Computed values

Task: estimate the r²SCAN+U result for MnSc2TeO8 (space group Cmmm) (at 600 K).
Answer: phonon frequency at which cumulative κ_lat reaches 50% of the total 101 1/cm and phonon frequency at which cumulative κ_lat reaches 90% of the total 322 1/cm

Task: estimate the r2SCAN result for tetragonal Ag2 Fe1 Ge1 S4 (space group I-4, no. 82) (T = 300 K).
Answer: phonon frequency at which cumulative κ_lat reaches 50% of the total 28 1/cm and phonon frequency at which cumulative κ_lat reaches 90% of the total 116 1/cm